Computed values

| compound | symmetry | functional | result |
|---|---|---|---|
| tetragonal Y4Te7 | P-42m | r2SCAN+rVV10 | ⟨V_Bader⟩(Y) 16.7 Å3; ⟨V_Bader⟩(Te) 37.5 Å3 |
| monoclinic Au2Ag3Mg4 | C2/m | r²SCAN | ⟨V_Bader⟩(Mg) 6.1 Å3; ⟨V_Bader⟩(Ag) 24.2 Å3; ⟨V_Bader⟩(Au) 31.4 Å3 |